compound, symmetry, system, theory, remark, highest-frequency Γ mode without LO–TO splitting [cm^-1]
SrCaO2, I41/amd, +1.5% uniaxial strain along [110], DFT (PBEsol), without LO-TO splitting, 350
Mo2Co3Ag, P-6m2, lattice fixed to that of Mo2Co3Ni, r2SCAN meta-GGA, without LO-TO splitting, 296
Ba3Ta2O8, R-3m, -, r2SCAN meta-GGA, without LO-TO splitting, 879
CsNaAu2F8, Imm2, -, r2SCAN meta-GGA, doubtful: it relaxed to a cell whose proportions differ from the given one's by over 8%; without LO-TO splitting, 607
RbCuCl2, P4/nmm, -, r2SCAN meta-GGA, without LO-TO splitting, 253
GaAl5As6, C222, -, r2SCAN meta-GGA, without LO-TO splitting, 394
Sc4IrZn3, P4/mmm, -, HSE06 hybrid DFT, without LO-TO splitting, 265
Co2Si (dicobalt silicide), Fm-3m, -, MACE-MPA-0 (machine-learned potential), without LO-TO splitting, 354
ordered In0.25Al0.75N, Pmm2, -, r2SCAN meta-GGA, without LO-TO splitting, 755
CaMg2In2N4, Cm, -, r2SCAN meta-GGA, without LO-TO splitting, 673
LiRuF6, P312, "+3% biaxial strain in the (11-20) plane, other dimensions held", r2SCAN meta-GGA, without LO-TO splitting, 646
Sc2IrCu, Fm-3m, +1.6% biaxial strain in the (110) plane, DFT (PBEsol), without LO-TO splitting, 269